Within DFT (r2SCAN), a Zn atom (bonded to 5 O; 2.79 Å from the defect) at interstitial H (charge +1; as a hydroxyl; nearest metals Zn at 2.3 Å, Zn at 2.4 Å, Zn at 2.6 Å, Zn at 2.7 Å and Zn at 2.8 Å) in a-In-Zn-O (cation ratio In:Zn = 1:5) (remark: not checked against measurements; a learned potential made the glass; includes a lasting rearrangement of the glass; without the cell's charged background, about 0.2 eV higher per unit of positive charge; with the core hole its sign may differ) is found to have an initial-state Zn 1s binding-energy shift (relative to its element's mean in the defect-free film) of -0.25 eV and an initial-state Zn 1s binding-energy shift (relative to the same atom without the defect) of 0.01 eV.